Computed values

When Pt on Zn's site in MgZn7Se8 in F-43m (an ordered alloy, on the 4b site with 4 Se neighbours at a mean 2.47 Å) is calculated with r²SCAN, the d_min(Pt–Se), q = 0 is 2.52 Å, the off-center displacement of Pt (charge state 0) is 0.17 Å, the d_min(Pt–Se), q = -1 is 2.50 Å, the off-center displacement of Pt (charge state -1) is 0.14 Å, the d_min(Pt–Se), q = -2 is 2.49 Å and the off-center displacement of Pt (charge state -2) is 0.74 Å.

When a Pt_Zn center in zinc selenide (ZnSe) is calculated with r²SCAN (remark: this charge state isn't settled), the d_min(Pt–Se), q = +1 is 2.49 Å and the off-center displacement of Pt (charge state +1) is 0.05 Å.

We ran HSE06 on Pt on Mg's site in MgZn3Se4 in P-43m (an ordered alloy) and found that its d_min(Pt–Se), q = -2 is 2.41 Å and its off-center displacement of Pt (charge state -2) is 0.69 Å.